reaction Ir(EtCp)(cod)* + O* → Ir(cyclo[CCH2CH2CHCHCH2CH2CH])(EtCp)* + OH* on Ir(211), cod: 1,5-cyclooctadiene by harmonic transition-state theory on optB88-vdW//rev-vdW-DF2 (remark: the same calculation in rev-vdW-DF2 missed its lab check on barriers; an adsorbate's ring lies on the surface, and has nearly left its metal; the barrier may be far too high, as the path may not begin at the reactant's lowest pose) -> common logarithm of the rate constant of the forward reaction in s⁻¹ per site, at 200 °C and unit coverages 3.0, common logarithm of the rate constant of the forward reaction in s⁻¹ per site, at 300 °C and unit coverages 4.7, common logarithm of the rate constant of the forward reaction in s⁻¹ per site, at 400 °C and unit coverages 5.9, log10 of the reverse rate coefficient in s⁻¹ per surface site at 300 °C, for unit coverages of the reacting species -6.4